{"formula": "NiIr2F9", "sg": "P321", "xc": "r²SCAN+U", "states at the Fermi level [per eV per atom]": 0.28}
{"formula": "Hg2Cd", "sg": "I4/mmm", "xc": "r²SCAN", "remark": "metallic, and in good metals electrons carry most of the heat", "bulk over shear modulus": 4.26, "longitudinal sound speed [km/s]": 2.09, "transverse sound speed [km/s]": 0.88, "mean sound speed [km/s]": 1.00, "Debye temperature [K]": 103, "minimum lattice thermal conductivity [W/(m K)]": 0.26}
{"formula": "ErNiSi3", "sg": "Cmmm", "xc": "r²SCAN", "mean Bader charge (Er) [e]": 1.59, "mean Bader charge (Ni) [e]": -1.04, "mean Bader charge (Si) [e]": -0.18}
{"formula": "Tl2B2S5", "sg": "Cmcm", "xc": "r²SCAN+rVV10", "mean Bader charge (Tl) [e]": 0.63, "mean Bader charge (B) [e]": 1.77, "mean Bader charge (S) [e]": -0.96}